Calculated properties

HSE06 on r2SCAN+rVV10 geometries gives polar orthorhombic (Pca21) HfO2 with Ce on 12.5% of the cation sites, with the dopants filling adjacent cation planes in turn, normal to the polar phase's b axis (stress-free, Hf28Ce4O64 cell, uniform polarization reversal with oxygen crossing the cation planes, through Pbcm) a calculated bandgap energy (at the transition state) of 3.67 eV.
HSE06 on r2SCAN+rVV10 geometries predicts that magnesium- and silicon-codoped wurtzite AlN, with 8.33% and 8.33% of cation sites occupied, respectively ((0001) film at -1% biaxial strain, one quasi-random Al40Mg4Si4N48 cell) (remark: this method missed its lab check) has a calculated bandgap energy (counting any defect levels) of 5.11 eV.